r2SCAN predicts that NbGaAl2 [I-4m2] has an incompressibility of 137 GPa. r2SCAN+U predicts that AlV3O6 [C2] has an incompressibility of 155 GPa.